Computed values

Q: What does HSE06 ΔSCF give for an O atom (bonded to 1 Zn at 1.93 Å and 2 Hf at 2.02 to 2.15 Å; 3.5 Å from the defect's centre; 1.9 Å into the amorphous HfO2 from the interface) at an O vacancy (charge 0; 1.1 Å into the amorphous HfO2 from the interface) in a stack of all-amorphous HfO<sub>2</sub>-on-InGa<sub>3</sub>Zn<sub>2</sub>O<sub>8</sub> stack (remark: atoms' shifts narrowly missed their lab check; one small model of the interface)?
A: The O 1s XPS peak shift toward higher binding energy from the average position inside the amorphous HfO<sub>2</sub> before the defect is introduced is -0.17 eV.

Task: estimate the ωB97M-V/C-PCM//B3LYP-D4 result for the aqueous cleavage of the Si-Si bond of SiH2(SiH3)-SiH3 (a cluster model of silicon) by OH⁻ (6 further explicit waters, etchant at 1 mol/L, associative path) (remark: this method missed its lab check).
Answer: ΔG of the reactant complex vs. separated reactants (25 °C) 34.4 kJ/mol, Gibbs free energy of the first transition state (Si-O bond formation) relative to the separated reactants at 25 °C 46.0 kJ/mol, free energy of intermediate 1 (adduct) at 25 °C with respect to the separated reactants 33.3 kJ/mol, relative Gibbs energy of TS2 (Si-Si cleavage, 25 °C, separated reactants = 0) 57.8 kJ/mol, G(INT2) − G(separated reactants) at 25 °C (bond broken, new group on the center) 36.2 kJ/mol and Gibbs free energy of TS3 (H transfer) relative to the separated reactants at 25 °C 37.0 kJ/mol

Task: estimate the PBEsol result for polar orthorhombic ZrO<sub>2</sub> (space group 29) with cation-site Al at 12.5% and compensating O vacancies on 3.12% of the O sublattice (in-plane cell vectors of the polar phase's (111) plane scaled by +2% biaxial strain, own orientation of lowest energy, one special quasi-random Zr<sub>28</sub>Al<sub>4</sub>O<sub>62</sub> cell) (remark: not checked against measurements; the best-oriented polar phase is strongly distorted).
Answer: pseudocubic short-axis length 5.047 Å, intermediate axis length of the pseudocubic unit cell 5.090 Å and longest cell edge in the pseudocubic setting 5.238 Å

Q: What does r2SCAN give for B<sub>Ga</sub>–As<sub>Ga</sub> in cubic gallium monoarsenide (charge 0, Cs symmetry, local vibrational mode: the 3rd highest of 3)?
A: The vibrational frequency in the harmonic approximation is 479 1/cm, the vibrational wavenumber in the harmonic approximation using a cell with 64 sites and a single k point is 473 1/cm and the harmonic wavenumber ν̃ after ¹¹B → ¹⁰B isotope substitution of the defect boron atom is 500 1/cm.

Task: estimate the LAK on r²SCAN geometries result for an In atom (bonded to 6 O; 3.39 Å from the defect) at an O vacancy (charge 0; the missing O was bonded to 2 In and 2 Zn; nearest metals In at 1.6 Å, In at 1.9 Å, Zn at 2.3 Å, Zn at 2.7 Å and Zn at 2.9 Å) in amorphous phase of In-Ga-Zn-O with 5:1:6 cation stoichiometry (remark: such values missed their lab check, which had only other elements; a learned potential made the glass).
Answer: C_Q (e²qQ/h) of ¹¹⁵In -116 MHz

Task: estimate the r²SCAN on r²SCAN+rVV10 geometries result for a surface Ga atom (bonded to 3 O, and to O of the adsorbate; 0.2 Å below the adsorbate-free surface's top heavy atom) beside intact adsorbed hexafluoroacetylacetone (enol) on pristine β-Ga<sub>2</sub>O<sub>3</sub>(010) (adsorbate coverage of 0.73 per nm²) (remark: the surface is metastable, as it has a lower form; at best metastable, as a reacted form is lower; a bond of the surface opens).
Answer: ground-state Bader charge of Ga 1.87 e and Bader charge of Ga with the core hole (hole charge included) 2.26 e

Task: estimate the r²SCAN+rVV10 result for rs-ZnO with 25 cation% Mn (0 GPa, Zn<sub>36</sub>Mn<sub>12</sub>O<sub>48</sub> quasirandom supercell, single configuration).
Answer: cell volume per cation 19.84 Å³ and total spin magnetic moment per cell, from a ferromagnetic starting configuration 60 Bohr magnetons

Q: What does PBEsol on HSE06 geometries give for Li<sub>Al</sub>–Ge<sub>Al</sub> in 2H-aluminium nitride (charge +1, spin 1, about C1 symmetry, nucleus: Al with 4 N at 1.86 to 1.89 Å, 1.89 Å from the atom with the most spin) (remark: the ground state is unsure; the sign means little, as η is near 1)?
A: The quadrupole coupling constant C<sub>Q</sub>(²⁷Al) is 3.18 MHz.

Q: What does PBEsol on rescaled r²SCAN geometries give for a free-standing 1.94 nm diameter [110] nanowire of NiAl (Pm-3m) (102 atoms per repeat, as Al51Ni51, 300 K, current along the wire) (remark: not checked against measurements)?
A: The ballistic conductance at E − E<sub>F</sub> = -0.2 eV is 23.1 G₀, the ballistic conductance at E − E<sub>F</sub> = -0.1 eV is 23.0 G₀, the ballistic conductance at E − E<sub>F</sub> = +0.1 eV is 22.1 G₀ and the ballistic conductance at E − E<sub>F</sub> = +0.2 eV is 24.4 G₀.

Task: estimate the LAK on r²SCAN geometries result for an O atom (bonded to 4 In; 2.62 Å from the defect) at an O vacancy holding one H (charge +1; as H on metal; the missing O was bonded to 4 In; nearest metals In at 2.3 Å, In at 2.4 Å, In at 2.5 Å, In at 2.5 Å and In at 3.0 Å) in amorphous In<sub>2</sub>O<sub>3</sub> (remark: such values missed their lab check; a learned potential made the glass).
Answer: oxygen-17 quadrupolar coupling C_Q 2.29 MHz

Q: What does PBE0-D4//rev-vdW-DF2 give for solid Zr(C15H39N4Si3)(Me) (C15H39N4Si3 has SMILES C[Si](C)(C)[N-]CCN(CC[N-][Si](C)(C)C)CC[N-][Si](C)(C)C) (molecular crystal, space group Pbca, 8 formula units per primitive cell) (remark: the same calculation in rev-vdW-DF2 missed its lab check on differences between like compounds)?
A: The vibrationless sublimation energy Δ<sub>sub</sub>E at 0 K is 104.3 kJ/mol, the latent heat of sublimation at 298 K, estimated by subtracting 2RT from the static energy is 99.3 kJ/mol and the D4 dispersion correction to the static sublimation energy is 124.6 kJ/mol.

Q: What does harmonic transition-state theory on RPBE//rev-vdW-DF2 give for the reaction SiCl4* → SiCl3* + Cl* on Si-terminated IrSi(011) (axes b < a < c) precovered with 7.6 Cl per nm² (1.57 nm² cell) (remark: the barrier may be too high, as the path starts above the reactants' lowest state; the layer rearranges into a higher form than its reference, and a lower one may exist; may be too fast, as any rise to the separated fragments isn't counted; the reactant is unbound in this method, so this means little)?
A: The log10 of the forward rate constant in s⁻¹ at 200 °C is -30.1, the log10 of the forward rate constant in s⁻¹ at 300 °C is -22.8 and the log10 of the forward rate constant in s⁻¹ at 400 °C is -17.6.

Q: What does ωB97M-V/SMD//B3LYP-D4 give for the cleavage of the Mo–O bond by aqueous H<sub>2</sub>PO<sub>4</sub>⁻ in the MoO<sub>2</sub>(OH)-OMoO<sub>2</sub>OH cluster model of MoO<sub>3</sub> (microsolvated by 3 extra waters, 1 mol/L etchant, metal binds the entering ligand first) (remark: this method missed its lab check; includes the metal's uptake of water; the metal may hold too few waters; forms with a further bridge, which can be much lower, were left out)?
A: The ΔG for forming the first intermediate, with the bond unbroken and a new non-water ligand on the metal, from the separate reactants at 25 °C is -38.4 kJ/mol, the Gibbs free energy of the second transition state (H transfer) relative to the separated reactants at 25 °C is -6.7 kJ/mol, the G<sub>rel</sub> of intermediate 2 after coordination of a new non-water ligand to the metal and before bond cleavage (25 °C, reference: separated reactants) is -32.3 kJ/mol and the ΔG(separated reactants → Mo-O cleavage TS3) at 25 °C is -8.4 kJ/mol.

Q: What does r2SCAN give for Ar<sub>i</sub> in pentatitanium trisilicide (P6<sub>3</sub>/mcm) (most favorable position, Ar 6-fold coordinated by Ti)?
A: The partial charge on argon from Bader analysis is -0.43 e and the argon atomic volume V from Bader partitioning is 15.3 Å³.

Task: estimate the ωB97M-V/SMD//B3LYP-D4 result for the aqueous cleavage of the Si-N bond of SiF3-N(SiH3)2 (a cluster model of silicon nitride) by F⁻ (2 further explicit waters, etchant at 1 mol/L, associative path) (remark: this method missed its lab check).
Answer: ΔE<sub>el</sub>(separated reactants → product complex) -132.4 kJ/mol

Task: estimate the rev-vdW-DF2 result for the bond-breaking step HCOOH* → HCOO* + hydrogen adatom on ruthenium (10-15) with a preadsorbed C<sub>2</sub>H<sub>5</sub> density of 5.9 nm⁻² (slab cell with a surface area of 1.35 nm²) (remark: not checked against measurements; the layer rearranges into a higher form than its reference, and a lower one may exist; the layer rearranges into a lower form than its reference; the layer has a lower arrangement that the search missed; the search may have missed a lower arrangement of the layer).
Answer: reaction energy with each species adsorbed separately -1.17 eV